Pd2Mg5 [#194], Zr in dilute solid solution by DFT (r2SCAN) (remark: it replaces Mg) → solution enthalpy at the solid solubility limit 0.36 eV, ΔV 4.8 Å³ per solute atom
VNbP [#62], Al in dilute solid solution by DFT (r2SCAN) (remark: it replaces P) → solution enthalpy at the solid solubility limit 0.14 eV, ΔV 4.9 Å³ per solute atom
Cu3AsS4 [#215], Al in dilute solid solution by DFT (r2SCAN) (remark: it replaces As) → solution enthalpy at the solid solubility limit -0.31 eV, ΔV -3.3 Å³ per solute atom
tau-phase Co21U2B6, Cr in dilute solid solution by DFT (r2SCAN) (remark: it replaces Co) → solution enthalpy at the solid solubility limit 0.42 eV, ΔV 3.3 Å³ per solute atom, magnetic moment of the solute atom 2.8 μ_B
B2 GaCo, Al in dilute solid solution by DFT (r2SCAN) (remark: it replaces Ga) → solution enthalpy at the solid solubility limit 0.00 eV, ΔV -0.6 Å³ per solute atom
Ti3O [#163], Al in dilute solid solution by DFT (r2SCAN) (remark: it replaces Ti) → solution enthalpy at the solid solubility limit 1.39 eV, ΔV -0.8 Å³ per solute atom
ordered NiGe0.5Si0.5 [#11], Ga in dilute solid solution by DFT (r2SCAN) (remark: it replaces Si) → solution enthalpy at the solid solubility limit -0.04 eV, ΔV 1.9 Å³ per solute atom
V2B3 [#63], dilute N incorporated on the B sublattice by DFT (r2SCAN) → solution enthalpy at the solid solubility limit 3.62 eV, ΔV 2.0 Å³ per solute atom
Sc3PtSi3 [Pnma], dilute Bi solute by DFT (r2SCAN) (remark: it replaces Si) → solution enthalpy at the solid solubility limit 1.42 eV, ΔV 13.9 Å³ per solute atom
zirconium silicon selenide [#129], As in dilute solid solution by DFT (r2SCAN) (remark: it replaces Se) → solution enthalpy at the solid solubility limit 0.17 eV, ΔV -0.8 Å³ per solute atom
Mn3B4 [Immm], dilute Si solute by DFT (r2SCAN) (remark: it replaces Mn) → solution enthalpy at the solid solubility limit 1.75 eV, ΔV -0.7 Å³ per solute atom
L12 GaFe3, Zr in dilute solid solution by DFT (r2SCAN) (remark: it replaces Fe) → solution enthalpy at the solid solubility limit 2.06 eV, ΔV 12.1 Å³ per solute atom, magnetic moment of the solute atom -0.5 μ_B